First-principles data

Sr2Cu2Ga (space group Immm) by r2SCAN meta-GGA -> enthalpy of formation -0.20 eV per atom
La4Si3 (space group I-43d) by r2SCAN meta-GGA -> magnetic moment 0.00 μ_B/atom
Hf2NF2 (space group P-3m1) by r²SCAN+rVV10 -> volume 12.4 Å^3/atom
Cs3Mn2GeCl9 (space group P63/mmc) by r²SCAN+rVV10 -> D_calc 3.61 g cm⁻³, signed distance to the hull of all other phases (positive above) 12 meV atom⁻¹, cohesive energy per atom 3.55 eV per atom
Y2(CN2)3 (space group C2/m) by HSE06 hybrid DFT -> theoretical minimum direct energy gap 3.78 eV
YRh3B2 (space group P6/mmm) by GGA-PBEsol -> enthalpy of formation -0.75 eV per atom
InOI (space group Pca21) by vdW-DF3-opt2 -> theoretical minimum direct energy gap 0.67 eV
ScB (space group R-3m) by DFT-LDA -> volume 13.1 Å^3/atom
Cd3SCl4 (space group P3m1) by the Bethe-Salpeter equation (on r²SCAN's bands) -> BSE-calculated electron–hole binding energy of the lowest-lying spin-singlet exciton 0.349 eV
V2AuC (space group P6_3/mmc) by r2SCAN meta-GGA -> resistivity ρ at 300 K 17.9 μΩ-cm
BaCdPF (space group P4/nmm) by HSE06 hybrid DFT -> theoretical minimum direct energy gap 1.86 eV, D_calc 5.51 g cm⁻³, signed distance to the hull of all other phases (positive above) 7 meV atom⁻¹
LuHI2 (space group R3m), temperature: 300, carriers: holes, doping: 19 by derived from HSE06 and from r²SCAN's bands with HSE06's correction to the gap (with spin-orbit coupling) -> theoretical band-gap energy (incl. SOC) 3.57 eV
1T-LiTiS2 (space group P-3m1) by r2SCAN meta-GGA -> enthalpy of formation -1.64 eV per atom
antiperovskite Fe3SnN by GGA-PBE -> volume 11.8 Å^3/atom
MoO3 (space group R3c) by r²SCAN+rVV10 -> D_calc 4.66 g cm⁻³, signed distance to the hull of all other phases (positive above) 16 meV atom⁻¹, cohesive energy per atom 5.72 eV per atom [expt.: MoO3 (orthorhombic, Pnma): cohesive energy 2136 kJ/mol (atomization energy at 0 K); MoO3 (rhombic, Pnma): density 4.7 g/cm³]
NaHgBi (space group F-43m) by PBEsol, quasi-harmonic to first order -> mean linear thermal expansivity at 300 K calculated with the PBEsol functional 22.9 10⁻⁶/K, mode-averaged Grüneisen parameter at 300 K calculated with the PBEsol functional 1.71